Simulation summary

Q: What does r²SCAN ΔSCF on r²SCAN+rVV10 geometries give for an F atom (bonded to N of the surface; accepting an H bond from O) of reacted F2 (split into HF (with H from the slab, with no bond to the surface) and F (on N)) on (0001)-oriented β-Si3N4 with surface concentrations of 6.0 × 10¹⁴ OH/cm² and 6.0 × 10¹⁴ NH/cm² (adsorbate coverage of 0.67 per nm²) (remark: not checked against measurements; the surface is metastable, as it has a lower form; other products may be lower)?
A: The F 1s initial-state shift vs F bound to F in gaseous F2 is -1.33 eV.

Q: What does r²SCAN ΔSCF on r²SCAN+rVV10 geometries give for an F atom (in F5Mo; bonded to Mo; accepting an H bond from O; one of 4 alike) of the adsorbed product of the step O-H* + MoF6 → O-MoF5* + HF on hydroxyl-terminated α-Al2O3(0001) at a bridging OH coverage of 15.3 nm⁻² (adsorbate coverage of 0.73 per nm²) (remark: not checked against measurements; the product may have lower forms)?
A: The F 1s CLS in the initial-state approximation, relative to F bonded to Mo in isolated MoF6 molecules is -2.25 eV.

Q: What does r²SCAN ΔSCF on r²SCAN+rVV10 geometries give for an F atom (bonded to Mo; F-Mo 1.84 Å) of intact adsorbed MoF6 on bare monoclinic HfO2(-111) (coverage 0.76 per nm²) (remark: not checked against measurements; at best metastable, as a reacted form is lower)?
A: The F 1s CLS in the initial-state approximation, relative to F bonded to Mo in isolated MoF6 molecules is -1.12 eV.

Q: What does r²SCAN ΔSCF on r²SCAN+rVV10 geometries give for an F atom (bonded to O of the surface) of reacted F2 (split into F (on Si) and FHO (with OH from the slab, with no bond to the surface)) on amorphous SiO2 surface at a coverage of 4.1 OH per nm² (adsorbate coverage of 0.69 per nm²) (remark: not checked against measurements; one small patch, and a learned potential made the glass; the surface is metastable, as it has a lower form; other products may be lower)?
A: The F 1s initial-state shift vs F bound to F in gaseous F2 is -1.21 eV.